Computed values

crystal; space group; case; method; result
Ir8Cu; I4/mmm; -; PBEsol; density of states within about 0.2 eV of the Fermi level 1.108 states/eV per atom
CaAuGa; -; film, in (100) orientation,, film thickness ~8 Å, plane indexed on the ordered lattice, Ba replacing the outermost Ca atoms; r2SCAN; density of states within about 0.2 eV of the Fermi level 0.513 states/eV per atom
B20 PdAl (110) surface; -; 13.7 Å thick layer; PBEsol; density of states within about 0.2 eV of the Fermi level 0.369 states/eV per atom
NbNiAs; -; (100) film, about 9 Å thick, with P for the outermost As; r2SCAN; density of states within about 0.2 eV of the Fermi level 0.519 states/eV per atom
Ca₃Au₄Ge₂; C2/m; -; r2SCAN+SOC; density of states within about 0.2 eV of the Fermi level 0.411 states/eV per atom
MnAlB; C2/m; (010) surface, 4.4 Å film; LDA; "density of states within about 0.2 eV of the Fermi level 0.618 states/eV per atom; spin polarisation near the Fermi level -34.28 %; largest spin moment on one atom 2.682 μB"
Ti₃Cu₂Al₄ (001) surface; C2/m; 13.5 Å thick layer; HSE06; density of states within about 0.2 eV of the Fermi level 0.348 states/eV per atom
B2 ScZn (110) surface; Pm3̄m; 11.7 Å thick layer; r2SCAN; density of states within about 0.2 eV of the Fermi level 0.894 states/eV per atom